Simulation summary

When the etch step (*O)SiF3 + HCl(g) + NH3(g) → *OH + NH3(g) + SiClF3(g) (HCl breaking the last Si-O back bond, with NH3 as the proton's relay; once the site has reacted with 2 HF) on α-cristobalite SiO2(101) surface with 4.9 single silanols/nm² (1.63 nm² cell) is calculated with transition-state theory on HSE06-D3(BJ)//r2SCAN+rVV10 with a CCSD(T) cluster correction (remark: r2SCAN+rVV10 missed its lab check on barriers; a higher saddle may lie on the way; a proton is already shared or passed in the adsorbed state; the products lie above the transition state; the saddle covers only a later part of the step), the log10 k (k in s⁻¹, reaction from the adsorbed state, 25 °C) is -14.2, the log10 k (k in s⁻¹, reaction from the adsorbed state, 250 °C) is -2.8 and the log10 k (k in s⁻¹, reaction from the adsorbed state, 600 °C) is 3.3.